DFT results

Crystal  Space group  Case  Method  Result
ordered Hf₀.₁₂₅Zr₀.₈₇₅N  P6̄m2  substitutional S on the N site (site 1 of 4), 3.12% S doping  r2SCAN  lattice parameter a 3.194 Å; unit cell dimension c 22.06 Å; average distance from the dopant site to its 6 nearest neighbors 2.446 Å; ΔV_atom/V_atom 1.462 %
TiCu2Al  P4mm  Sc substituting for Ti (site 2 of 3), 1 in 12  r2SCAN  lattice parameter a 3.072 Å; unit cell dimension c 17.47 Å; average distance from the dopant site to its 14 nearest neighbors 2.912 Å; ΔV_atom/V_atom 0.883 %
Hf₂Nb₂CN₂  Imm2  -  r2SCAN  lattice parameter a 4.480 Å; unit-cell parameter b 4.484 Å; unit cell dimension c 8.958 Å
Y₆RuIn₂  P31m  -  PBEsol  lattice parameter a 8.492 Å; unit cell dimension c 3.822 Å
LiSc₂NbN₄  Fmm2  substitutional Zr on the Sc site, 1 of 8 replaced  r2SCAN  lattice parameter a 6.217 Å; unit-cell parameter b 9.047 Å; unit cell dimension c 6.228 Å; average distance from the dopant site to its 6 nearest neighbors 2.217 Å; ΔV_atom/V_atom 0.179 %
Li₃PSSe₃  Cm  -  HSE06  lattice parameter a 8.217 Å; unit-cell parameter b 8.236 Å; unit cell dimension c 6.578 Å; D_calc 3.021 g/cc; mean nearest-neighbour (NN) spacing 2.258 Å; average distance d_avg from P to the 4 nearest atoms 2.165 Å
RhPt₈  I4/mmm  substitutional Al on the Pt site (next to 11 Pt and 1 Rh), 1 of 24 replaced  r2SCAN  lattice parameter a 8.313 Å; unit cell dimension c 3.917 Å; average distance from the dopant site to its 12 nearest neighbors 2.733 Å; ΔV_atom/V_atom -0.536 %
copper germanium sulfide  Imm2  substitutional As on the Ge site, 1 of 5 replaced  r2SCAN  lattice parameter a 3.823 Å; unit-cell parameter b 11.05 Å; unit cell dimension c 5.246 Å; average distance from the dopant site to its 4 nearest neighbors 2.437 Å; ΔV_atom/V_atom 0.909 %
Cs₂TeOF₄  Cmcm  substitutional Sb on the Te site, 1 of 4 replaced  r2SCAN  lattice parameter a 6.664 Å; unit-cell parameter b 14.57 Å; unit cell dimension c 7.242 Å; average distance from the dopant atom to the nearest neighboring atom 1.835 Å; ΔV_atom/V_atom 0.420 %
HfTiGe₂O₈  P2  -  r2SCAN  lattice parameter a 4.555 Å; unit-cell parameter b 5.451 Å; unit cell dimension c 4.906 Å
NbCo₂  P6₃/mmc  -  PBEsol  lattice parameter a 4.712 Å; unit cell dimension c 7.651 Å; D_calc 9.517 g/cc; mean nearest-neighbour (NN) spacing 2.475 Å; minimum atomic pair distance r_min 2.333 Å
NbMoSeTe₃  P3m1  -  r²SCAN+rVV10  lattice parameter a 3.561 Å; unit cell dimension c 13.85 Å